Calculated properties

Zn₁₁Sr in I4₁/amd, Hg_{Zn} (site 1 of 3), 1 out of 22 | PET-OMat-S (machine-learned potential) | substitutional energy: 0.2 eV